First-principles data

Crystal	Space group	Case	Theory	Remark	Result
Bi2CoCrO6	R3	-	r2SCAN+U	-	bulk modulus 140 GPa
tetragonal Rh4Pd4Ge	I4/mmm	-	r2SCAN	the magnetic order is undecided	largest atomic moment 0.37 μB; magnetisation 0.16 T; size of the spin polarisation at Fermi level 2 %; lead of parallel spins over the best other order 0.0 meV per magnetic atom
hexagonal Rb2Ba2O	P63/mmc	-	r2SCAN	-	formation energy -0.84 eV per atom
PbS5	P21/m	(101) surface	r2SCAN+rVV10	-	surface energy 0.21 J/m²
orthorhombic KHI2	Pnnm	-	r2SCANh	-	magnetic moment 0.00 μB per atom
trigonal La3ScAl2O9	P-3c1	-	HSE06	-	calculated band gap 5.82 eV
orthorhombic VO2F	Pnma	(1 0 0) slab	r2SCAN+rVV10	-	ionization energy 9.49 eV
tetragonal TaMoN	P4/nmm	-	r2SCAN	-	root-mean-square Fermi velocity 7.88 10⁵ m/s; plasma frequency along a 6.62 eV; plasma frequency along b 6.62 eV; plasma frequency along c 2.05 eV
CuAu3O6	P1	temperature: 900, bands: hse06, carriers: electrons, doping: 19	AMSET without the carriers' screening of phonons (r2SCAN's bands fitted to HSE06's, with spin-orbit coupling)	-	mobility of electrons at 900 K by AMSET 5 cm²/(V s); mobility of electrons at 900 K by AMSET along the second-best axis 4 cm²/(V s); share of polar phonons in the pure crystal's scattering of electrons at 900 K 61 %; rate at which polar phonons scatter electrons in the pure crystal at 900 K 69.4 per ps; mobility with 10¹⁹ electrons per cm³ at 900 K by AMSET 4 cm²/(V s); conductivity with 10¹⁹ electrons per cm³ at 900 K by AMSET 6 S/cm
Mg3VO4	Pm-3m	temperature: 300	Boltzmann equation in r2SCAN+U	without scattering by spins	lattice thermal conductivity in its worst direction at 300 K by the Boltzmann equation in r2SCAN+U 44.57 W/(m K); ratio of the best direction's lattice thermal conductivity to the worst's at 300 K by the Boltzmann equation in r2SCAN+U 1.00
cubic Ag3VS4	P-43m	-	r2SCAN+rVV10	-	shear modulus 9 GPa; Young's modulus 24 GPa
Ti2Mo9Tc	P-3m1	-	r2SCAN	-	volume 15.5 Å³ per atom